DFT results

wurtzite AlP, Oᵢ⁰, 48-atom supercell, P-rich conditions by PBEsol => formation energy -1.8 eV
BaMg₂, (10-10) slab, thickness ≈ 11 Å, Cd substituted for the outermost Mg by vdW-DF-C09 => density of states within about 0.2 eV of the Fermi level 0.838 states/eV per atom
Sr2MgWO6 [I4/m], (100) surface, 8.3 Å film by PBE (remark: doubtful: it includes the strain energy of another functional's geometry) => surface energy 1.3 J/m2
ordered W₀.₅Mo₀.₅Al₅ [P312], Cd(Al) (site 2 of 5), 1 of 30 replaced by r2SCAN => density of states within about 0.4 eV of the Fermi level 0.204 states/eV per atom
Tl₂CrMnCl₆ [P4/mmm] by PBE => lattice constant a 5.043 Å, lattice constant c 9.976 Å
scheelite-type BaWO₄(001) slab, 9.7 Å slab by rSCAN => ionization energy 7.3 eV
ordered WS₀.₂₅Se₁.₇₅ [P3m1], V(Se)⁰ (site 2 of 7), supercell size: 36 atoms, reference: pure elements by PBE+D3(BJ) => formation energy 3.2 eV
KNa2AuO2 [Pnnm] by HSE06@PBE => calculated smallest direct gap 3.557 eV
PdNiGe₂ [P2₁/m] by PW91 (remark: doubtful: it includes the strain energy of another functional's geometry) => formation energy -0.4 eV/atom
Ge₉Sn₂C [Cm] by PBEsol (remark: doubtful: the cell and its end members may not have kept one structure) => energy of mixing from Ge3Sn and Ge3C in the P3m1 structure -16.56 meV/atom
Cd₅S₂Se₂Te(100) slab [Imm2], 6.4 Å slab by r2SCAN => calculated smallest direct gap 2.026 eV
cassiterite (SnO₂), (100) surface plane, 4.8 Å slab by revPBE => ionization energy 7.7 eV; vs measured: SnO2 (P42/mnm): ionisation energy 8.6 eV